Computed values

| Formula | Symmetry | Functional | Remark | Result |
|---|---|---|---|---|
| Ni$_2$CuAl$_3$ | #99 | LAK | doubtful: it includes the strain energy of another functional's geometry | ΔE$_f$ -0.38 eV per atom |
| Y$_2$InN$_3$ | #164 | PET-OMat-S+D3(BJ) (machine-learned potential) | without LO-TO splitting | top zone-centre optical mode 561 1/cm |